Computed values

PBE+U gives Gd2HfCu9 (R-3m) a net magnetic moment μ of 1.22 Bohr magnetons per atom. r²SCAN gives PdFeTe2Se2 (P2/m) a net magnetic moment μ of 0.20 Bohr magnetons per atom.